Calculated properties

crystal	symmetry	method	DOS at the Fermi level [per eV per atom]
Sc3PS2	#71	r2SCAN	0.42